Calculated properties

| Formula | Symmetry | Case | Functional | Remark | Result |
|---|---|---|---|---|---|
| Al₂PdZr₂(100) surface | P4/mbm, No. 127 | d_slab = 12.9 Å | PBEsol | - | mean density of states in a window of roughly ±0.2 eV centred on E_F 0.702 states/eV per atom |
| HfTe | P-6m2 | - | TM | - | mean density of states in a window of roughly ±0.2 eV centred on E_F 0.126 states/eV per atom |
| AlB2-type TaB2 | P6/mmm | - | BLYP | - | mean density of states in a window of roughly ±0.2 eV centred on E_F 0.333 states/eV per atom; ⟨v_F⟩ 8.788 10⁵ m/s |
| CoAgCu | C2/m | - | r²SCAN+rVV10 | - | mean density of states in a window of roughly ±0.2 eV centred on E_F 0.521 states/eV per atom; near-E_F spin polarization -52.90 %; largest single-site spin moment (m_max) 1.958 μB |
| O₃OsSr | C2/m, No. 12 | - | PBEsol | - | mean density of states in a window of roughly ±0.2 eV centred on E_F 0.315 states/eV per atom; shear modulus (VRH average) 41.03 GPa; VRH-averaged elastic modulus E 107.2 GPa; Poisson's ratio (Hill) 0.307; longitudinal acoustic velocity (polycrystalline average) 4.527 km/s; transverse acoustic velocity v_T in polycrystalline form 2.390 km/s |
| NbW(111) surface | Fd3̄m, No. 227 | d_slab = 18.5 Å | PBEsol+SOC | - | mean density of states in a window of roughly ±0.2 eV centred on E_F 0.737 states/eV per atom |
| MnRh5In4 | P4/mmm | - | optB88-vdW | - | mean density of states in a window of roughly ±0.2 eV centred on E_F 0.413 states/eV per atom; near-E_F spin polarization 9.89 %; largest single-site spin moment (m_max) 3.805 μB |
| HfPt₈(100) surface | I4/mmm, No. 139 | d_slab = 8.4 Å | r2SCAN | doubtful | mean density of states in a window of roughly ±0.2 eV centred on E_F 1.099 states/eV per atom |
| N₂ScZr | R3̄m, No. 166 | - | PBEsol | - | mean density of states in a window of roughly ±0.2 eV centred on E_F 0.241 states/eV per atom; ⟨v_F⟩ 8.163 10⁵ m/s |
| UPdSn | P63/mmc | (10-10) surface, 4.3 Å film | PBEsol | - | mean density of states in a window of roughly ±0.2 eV centred on E_F 1.979 states/eV per atom; near-E_F spin polarization 48.20 %; largest single-site spin moment (m_max) 2.276 μB |
| La₂Sn₂Sr(100) surface | P4/mbm, No. 127 | d_slab = 13.5 Å | LDA | - | mean density of states in a window of roughly ±0.2 eV centred on E_F 0.887 states/eV per atom |
| SrRh2As2 | I4/mmm | (100) surface, 4.0 Å film | r²SCAN+SOC | - | mean density of states in a window of roughly ±0.2 eV centred on E_F 1.018 states/eV per atom |